tetragonal La<sub>4</sub>SnSe<sub>3</sub> [I4/mmm] | HISS | c<sub>33</sub>: 166.0 GPa | c<sub>44</sub>: 23.96 GPa | Hill-averaged Poisson ratio: 0.259 | polycrystalline longitudinal elastic wave velocity v<sub>l</sub>: 4.345 km/s | polycrystalline shear wave velocity: 2.479 km/s | Debye temperature from elastic constants: 263.5 K
SnGe4Se4Te [R3m] | DFT-PBEsol | c<sub>33</sub>: 56.31 GPa | c<sub>44</sub>: 35.22 GPa | Hill-averaged Poisson ratio: 0.238 | polycrystalline longitudinal elastic wave velocity v<sub>l</sub>: 3.793 km/s | polycrystalline shear wave velocity: 2.223 km/s | Debye temperature from elastic constants: 255.8 K
Ti₃AuN₂ [P6₃/mmc] | DFT-PBEsol | c<sub>33</sub>: 336.4 GPa | c<sub>44</sub>: 84.67 GPa | Hill-averaged Poisson ratio: 0.309 | polycrystalline longitudinal elastic wave velocity v<sub>l</sub>: 6.303 km/s | polycrystalline shear wave velocity: 3.314 km/s | Debye temperature from elastic constants: 484.2 K
tetragonal In<sub>4</sub>NPAs<sub>2</sub> [P-42m] | DFT-PBEsol | c<sub>33</sub>: 96.76 GPa | c<sub>44</sub>: 34.27 GPa | Hill-averaged Poisson ratio: 0.328 | empirical-model Hv: 4.161 GPa | polycrystalline longitudinal elastic wave velocity v<sub>l</sub>: 4.339 km/s | polycrystalline shear wave velocity: 2.198 km/s
tetragonal CaAgAl<sub>6</sub> [P4/mmm] | DFT-PBEsol | c<sub>33</sub>: 110.8 GPa | c<sub>44</sub>: 48.34 GPa | Hill-averaged Poisson ratio: 0.290 | polycrystalline longitudinal elastic wave velocity v<sub>l</sub>: 5.972 km/s | polycrystalline shear wave velocity: 3.249 km/s | Debye temperature from elastic constants: 399.8 K
tetragonal Ir<sub>2</sub>ZnGe [P4/mmm] | hybrid DFT (HSE06) | c<sub>33</sub>: 290.8 GPa | c<sub>44</sub>: 39.57 GPa | Hill-averaged Poisson ratio: 0.399 | polycrystalline longitudinal elastic wave velocity v<sub>l</sub>: 4.410 km/s | polycrystalline shear wave velocity: 1.811 km/s | Debye temperature from elastic constants: 254.4 K
tetragonal ordered ZrTa<sub>0.5</sub>Nb<sub>0.5</sub>Ge [P-4m2] | hybrid DFT (HSE06) | c<sub>33</sub>: 339.3 GPa | c<sub>44</sub>: 93.97 GPa | Hill-averaged Poisson ratio: 0.294
trigonal ordered In<sub>0.5</sub>Al<sub>0.5</sub>MoO<sub>4</sub> [P-3m1] | DFT-PBEsol | c<sub>33</sub>: 37.27 GPa | c<sub>44</sub>: 19.37 GPa | Hill-averaged Poisson ratio: 0.260 | polycrystalline longitudinal elastic wave velocity v<sub>l</sub>: 4.447 km/s | polycrystalline shear wave velocity: 2.531 km/s | Debye temperature from elastic constants: 332.1 K